Calculated properties

Q: What does PBEsol on r2SCAN geometries give for Nb_Ru in a-Ru$_{46}$W$_{28}$N$_{26}$ (unweighted average over sites) (remark: not checked against measurements; a learned potential made the glass; only 1 site gave a value; sites were chosen for an easy hop of the host's atom)?
A: The E$_{b}$(solute–V_Ru), neighbouring pair, positive for attraction is 0.35 eV and the ΔE$_{a}$ vs Ru self-diffusion, vacancy hop (barrier difference − binding) is -1.24 eV.

Q: What does PBEsol on r2SCAN geometries give for Sn on Ru's site in amorphous Ru50Zr50 (mean over sites) (remark: not checked against measurements; a learned potential made the glass; some hops differ from the host atom's; sites were chosen for an easy hop of the host's atom)?
A: The E$_{b}$(solute–V_Ru), neighbouring pair, positive for attraction is 0.08 eV.